Compound; Space group; Method; Imaginary part of the film's refractive index at 633 nm; Film n at 633 nm
ReAlGe; I4mm; r2SCAN+rVV10 with the gap of HSE06, with independent particles; 0.33; 4.66